Computed values

LaTh$_3$Zn$_2$ (space group Fmm2, #42) | PBEsol | polycrystalline longitudinal elastic wave velocity v$_l$: 3.178 km s⁻¹ | polycrystalline transverse sound velocity: 1.643 km s⁻¹ | Debye temperature derived from elastic moduli: 185.1 K